DFT results

Task: estimate the r2SCAN on HSE06 geometries result for copper at the silicon position in sinoite (disilicon dinitride oxide) (charge 0, spin 3/2, about C1 symmetry, nucleus: Si with 1 O at 1.61 Å and 3 N at 1.71 to 1.77 Å, 3.16 Å from the atom with the most spin) (remark: the isotropic part lacks core polarization).
Answer: isotropic hyperfine constant a(²⁹Si) 6.09 MHz and A_dip(²⁹Si) (A∥ = A_iso + 2A_dip) -0.46 MHz

Q: What does HSE06 on r2SCAN geometries give for cubic GaAs (gallium monoarsenide) (F-43m) (tensile loading in the [111] direction, uniaxial stress state) (remark: on a coarse k-mesh that may miss the band edges)?
A: The energy gap Eg at the strain of maximum r2SCAN stress is 0.14 eV.

Q: What does r2SCAN+rVV10 on rescaled r2SCAN geometries give for I bound to the Al vacancy in cubic Al3Sc (scandium trialuminide) (Pm-3m) (iodine with 4 Sc and 8 Al in its coordination shell) (remark: not checked against measurements; the small cell strains the interstitial, raising its energy)?
A: The Eb of interstitial I to the vacancy (no ZPE, Eb > 0 for attraction) is 4.10 eV and the vacancy trap binding energy for the iodine interstitial (attraction positive, r2SCAN ZPVE included) is 4.10 eV.

Task: estimate the RPBE//rev-vdW-DF2 result for the reaction Ta(NH)I2* → TaNI2* + H* on N-terminated ε-TaN(10-11) (remark: this method puts whole depositions too far uphill).
Answer: reaction energy for separately adsorbed reactants and products -0.59 eV

Q: What does r2SCAN+rVV10 give for the reaction BuSH → SH* + C4H9* (BuSH = butanethiol) on bare Cu(110) (1.08 nm² cell) (remark: this method missed its lab check on barriers)?
A: The activation barrier from the adsorbed state is 1.06 eV and the ETS relative to the separated reactants is -0.32 eV.

Task: estimate the scalar-relativistic MP2 result for an isolated pair of neutral B and Ga atoms (lowest electronic state found, relative to the separate atoms) (remark: not checked against measurements).
Answer: two-body interaction energy at 0.1 Å separation 10848.0 eV, two-body interaction energy at 0.125 Å separation 7528.6 eV, two-body interaction energy at 0.15 Å separation 5449.1 eV, two-body interaction energy at 0.2 Å separation 3090.6 eV, two-body interaction energy at 0.25 Å separation 1906.5 eV and two-body interaction energy at 0.3 Å separation 1263.3 eV

Task: estimate the LAK on r2SCAN geometries result for an O atom (bonded to 2 Ga and 1 Zn; 3.16 Å from the defect) at interstitial H (charge -1; as H on metal; nearest metals Zn at 1.7 Å, Zn at 1.8 Å, In at 3.1 Å, In at 3.4 Å and Zn at 3.7 Å) in reduced-density amorphous InGaZnO4 (ρ = 5.24 g cm⁻³) (remark: such values missed their lab check; a learned potential made the glass; the structure isn't a minimum in HSE06; usually not the lowest form at this charge; includes a lasting rearrangement of the glass).
Answer: ¹⁷O C_Q 4.58 MHz

Q: What does PBE0-D3(BJ) give for the gas-phase reaction ZrI4 + NH3 → ZrI3(NH2) + HI (remark: not checked against measurements)?
A: The ΔH_298K for the reaction is 70.9 kJ/mol and the reaction entropy at a temperature of 298 K and a pressure of 1 bar is 45 J/(mol K).